Computed values

crystal & space group & method & net magnetization [μB/atom] \\
\hline
CsCdBr3 & Cmcm & HSEsol & 0.00 \\